First-principles data

OFR2 predicts that Zr2MoPd [Fm-3m] has an atomic volume of 18 Å^3/atom.
PBEsol predicts that Zr4NiCu [Cmmm] (constrained to the Zr4PdCu lattice) has an electronic DOS in a window of about ±0.2 eV centered on the Fermi energy of 0.807 states/eV per atom.
AM05 predicts that W3Rh [Pm-3m] has an elastic stiffness constant C44 of 153.8 GPa, a Poisson's ratio (Voigt–Reuss–Hill average) of 0.363, a longitudinal sound speed in the polycrystalline material of 4.996 km/s, a S-wave velocity of the polycrystalline material of 2.318 km/s and a Debye temperature from elastic constants of 315.4 K.
BLYP predicts that Cs2SrF4 [I4/mmm] (biaxially strained by -1% in the (001) plane) has an atomic volume of 26 Å^3/atom.
r²SCAN predicts that BaCuAgSnGe [Imm2] has a formation energy of -0.3 eV/atom.
PBEsol predicts that BeMg3TeS3 [Cm] has an ε_s of 9.
PET-MAD-S 1.6 (machine-learned potential) gives LiAgLuBiTe4 [P2/m] a bulk modulus of 41 GPa.
SCAN+rVV10 gives CsBaP [P4/nmm] an effective mass of electrons of 0.34 m0.
PBEsol+D3(BJ)-ATM predicts that ordered CdS0.25Se0.5Te0.25 [P-4m2] (pressurized to 4 GPa) (remark: without LO-TO splitting) has a highest-frequency Γ mode without LO–TO splitting of 298 1/cm.
PET-MAD-S 1.6 (machine-learned potential) gives TiTaNbIr [F-43m] a formation energy of -0.5 eV/atom.
PBEsol gives ordered CuSn0.5Si0.5O3 [Pmm2] (remark: not the ground state; doubtful: it relaxed to a cell whose proportions differ from the given one's by over 8%) a calculated band-gap energy of 0.0 eV.
PBEsol gives MgZn5CdO7 [Cm] a formation energy of -1.6 eV/atom.